| crystal | system | theory | q_ads (Bader) [e] | Δφ on adsorption [eV] | highest adsorbate normal-mode frequency (harmonic approximation) [cm⁻¹] |
|---|---|---|---|---|---|
| CH3O adsorbed on Ru(0001) precovered with 1.3 PhEt per nm² | 1.59 nm² cell, PhEt: ethylbenzene | rev-vdW-DF2 | -0.51 | -0.21 | 2982 |